DFT results

Crystal  Symmetry  System  Method  Remark  Result
MgZn4S3O2  Imm2  -  r2SCAN+D3(BJ)-ATM  -  formation energy -1.4 eV per atom
Ag1 Al1 Cu1  Imm2, No. 44  (100) slab, 6.0 Å thick film  r2SCAN+rVV10  doubtful: it includes the strain energy of another functional's geometry  surface formation energy 1.6 J/m^2
ilmenite LiNbO3  -  (0001) slab, 18.9 Å thick film  DFT-PBE  doubtful: it includes the strain energy of another functional's geometry  surface formation energy 0.2 J/m^2
AgHF2  R-3m  neutral Ag vacancy, 52-atom cell  DFT (r2SCAN)  -  total spin moment per cell 0.998 Bohr magnetons; maximum spin magnetic moment on a single atom 0.080 Bohr magnetons